ZrAg2In (P4mm) by r²SCAN -> mean atomic volume 20 Å³/atom